According to HSE, an O vacancy near the interface of SiO2 on Si0.75Ge0.25(001) at its own lattice constant (0.0 Å into the amorphous SiO2 from interface 1, at a site bonded to 2 Si) (remark: one site in one model; shallow levels aren't counted) has a lowest-energy charge state over the entire Si0.75Ge0.25 bandgap of 0.00 e.